orthorhombic Ga2InSbAs4 (space group Pmm2), at the lattice parameters of InGa2AlAs4 | DFT (r2SCAN) | average DOS within approximately ±0.2 eV of the Fermi level: 0.288 states/eV per atom